{"compound": "Zn3WO5", "space_group": "No. 143", "method": "r²SCAN", "computed smallest direct band-gap energy Eg,dir [eV]": 1.02}